* Mg2MnAl3S8 (R-3m): r2SCAN meta-GGA average net Bader charge per Mg atom 1.68 e, average net Bader charge per Mn atom 1.37 e, average net Bader charge per Al atom 2.37 e, average net Bader charge per S atom -1.48 e